DFT results

Within DFT (PBEsol), CsMgMnO<sub>6</sub>Sb in P-1 is found to have a volume of 15.0 Å3/atom.